Calculated properties

r2SCAN+rVV10 gives initially bare GaN(10-10), after adsorbing 4.1 HBr per nm² (0.99 nm² cell) (remark: from a provisional projection) a mean ICOHP in the starting surface of the gallium–nitrogen back bonds that remain intact, surface Ga subsequently bonded to 1 added Br of -6.69 eV and a final-state average ICOHP of the unbroken back bonds to N of surface Ga atoms having 1 added Br neighbors of -5.50 eV.

r2SCAN+rVV10 predicts that β-Si3N4(10-10) with 4.5 NH2 and 4.5 NH per nm², after Br-for-NH2 exchange at 4.5 per nm² (1.32 nm^2 surface supercell) (remark: from a provisional projection) has a mean ICOHP in the starting surface of the silicon–nitrogen back bonds that remain intact, surface Si subsequently bonded to 1 added Br of -8.15 eV and a final-state average ICOHP of the unbroken back bonds to N of surface Si atoms having 1 added Br neighbors of -8.10 eV.